Calculated properties

Compound, Symmetry, System, Method, Remark, Mean radial displacement of the defect's first coordination shell (positive outward) [angstrom], Maximum displacement of a host atom from its unrelaxed position [angstrom]
cubic Ti3Zn2N, No. 213, "neutral Zn vacancy (VZn), supercell of 24 atoms", r²SCAN, -, 0.013, 0.087
trigonal Hf2ZrSn2Se10, No. 164, "neutral Se vacancy (VSe) (site 4 of 5), supercell of 45 atoms", r2SCAN+D3(BJ), -, 0.354, 0.374
tetragonal RuIr6Ni, No. 123, "neutral Ru-on-Ni antisite (RuNi), supercell of 32 atoms", r²SCAN, -, -0.001, 0.019
NbWMo2Se8, Imm2, "neutral Se vacancy (site 4 of 4), 24-atom cell", r2SCAN+rVV10, -, -0.189, 0.256
hexagonal Ca2NI, No. 194, "neutral N vacancy (VN), supercell of 32 atoms", r²SCAN, -, 0.143, 0.144
orthorhombic Ti2SiGe, No. 47, "neutral Ge-on-Si antisite (GeSi), supercell of 32 atoms", r²SCAN, -, 0.031, 0.080
La2YLuO6, P21/c, "neutral O vacancy (site 3 of 3), 40-atom cell", HSE, -, 0.058, 0.111
CrMn2Al, P4/mmm, "neutral Cr vacancy, 32-atom cell", GGA-PBEsol, doubtful, -0.048, 0.048
Sr4As2Te, I41/amd, "neutral As vacancy, 28-atom cell", r²SCAN, -, 0.038, 0.112
tetragonal ScIn, No. 123, "neutral In vacancy (VIn), supercell of 32 atoms", r²SCAN, -, -0.025, 0.086
tetragonal La2Rh3GaSi4, No. 115, "neutral Si vacancy (VSi) (site 3 of 3), supercell of 30 atoms", r²SCAN, -, -0.026, 0.562
tetragonal VMo5Ge2, No. 115, "neutral vanadium vacancy (Vac_V), supercell of 32 atoms", r²SCAN, -, -0.020, 0.090
HfZrGe2O8, Pm, "neutral O vacancy (site 1 of 8), 24-atom cell", r²SCAN, -, -0.023, 0.548
monoclinic GeSiO4, No. 7, "neutral Si-on-Ge antisite (SiGe), supercell of 24 atoms", r²SCAN, -, -0.126, 0.166
CdZn2S3, R3m, "neutral S vacancy (next to 1 Cd and 3 Zn), 24-atom cell", r²SCAN, -, -0.159, 0.928
tetragonal MnFeCoNi, No. 119, "neutral Fe-on-Ni antisite (FeNi), supercell of 32 atoms", GGA-PBEsol, doubtful, -0.012, 0.029
tetragonal Y5AgCu2, No. 140, "neutral Cu-on-Y antisite (CuY) (12-fold site), supercell of 32 atoms", r²SCAN, -, -0.128, 0.579
trigonal PtSSe, No. 164, "neutral Se-on-S antisite (SeS), supercell of 24 atoms", r2SCAN+D3(BJ), -, 0.036, 0.089
hexagonal CaCu2Al, No. 194, "neutral Cu vacancy (VCu), supercell of 32 atoms", r²SCAN, -, 0.004, 0.129
trigonal Ga6P3AsSb2, No. 156, "neutral Ga vacancy (VGa) (site 4 of 6), supercell of 36 atoms", r²SCAN, -, 0.006, 0.197
Ba3CaMg2, P4/mmm, "neutral Ca vacancy, 24-atom cell", r²SCAN, -, -0.025, 0.055
tetragonal Sr2In, No. 139, "neutral In vacancy (VIn), supercell of 27 atoms", r²SCAN, -, 0.011, 0.061
MgCd2Zn3Te6, Pm, "neutral Te vacancy (site 2 of 6), 24-atom cell", HSE, -, -0.180, 1.834
orthorhombic Sr2AuGe3, No. 69, "neutral Ge vacancy (VGe) (site 2 of 2), supercell of 24 atoms", r²SCAN, -, -0.011, 0.179
CaIrSn, P31m, "neutral Ir vacancy (next to 6 Ca and 3 Sn), 27-atom cell", r²SCAN, -, 0.043, 0.085
monoclinic In2Al2N3P, No. 6, "neutral In-on-P antisite (InP) (next to 2 Al and 2 In), supercell of 32 atoms", r²SCAN, -, 0.192, 0.250
orthorhombic In3GaP2As2, No. 42, "neutral As-on-P antisite (AsP), supercell of 32 atoms", r²SCAN, -, 0.059, 0.071
triclinic GaAl6P3As4, No. 2, "neutral P-on-As antisite (PAs) (next to 5 Al and 1 Ga), supercell of 28 atoms", r²SCAN, -, -0.077, 0.112
tetragonal Sr2Cu4GeAs3, No. 115, "neutral Ge-on-As antisite (GeAs) (5-fold site), supercell of 30 atoms", r²SCAN, -, -0.038, 0.048
InAlAsSb, Pmn21, "neutral As-on-Al antisite, 32-atom cell", r²SCAN, -, 0.122, 0.143
orthorhombic TaTi3C4, No. 65, "neutral Ti vacancy (VTi) (site 1 of 2), supercell of 32 atoms", r²SCAN, doubtful: the cell's symmetry or starting geometry may have kept it from a lower structure, 0.066, 0.078
tetragonal YAu2Al4Si, No. 129, "neutral Al-on-Au antisite (AlAu) (8-fold site), supercell of 32 atoms", r²SCAN, -, 0.044, 0.080